Calculated properties

According to r2SCAN+rVV10 shifted to the HSE06 gap, Ba4SiBr4 in C2/m has a 589 nm refractive index for polarization 31° off the c-axis of 2.43, a b-axis refractive index at 589 nm of 2.11 and an index of refraction at 589 nm along a principal axis tilted 12° from a of 2.38.
According to r2SCAN+rVV10 shifted to the HSE06 gap, tetragonal Ba2HBr2F in P-4m2 has an ordinary refractive index at 589 nm of 1.89 and a refractive index n in the crystallographic c direction at λ = 589 nm of 1.88.
According to r2SCAN shifted to the HSE06 gap, monoclinic LaAg3F6 in P21/c has an index of refraction at 589 nm along a principal axis tilted 33° from a of 1.77, a b-axis refractive index at 589 nm of 1.78 and a 589 nm refractive index for polarization 11° off the c-axis of 1.80.
According to r2SCAN+U shifted to the HSE06 gap, monoclinic Ba2VF8 in C2/m has a 589 nm refractive index for polarization 24° off the c-axis of 1.57, a b-axis refractive index at 589 nm of 1.60 and an index of refraction at 589 nm along a principal axis tilted 64° from a of 1.60.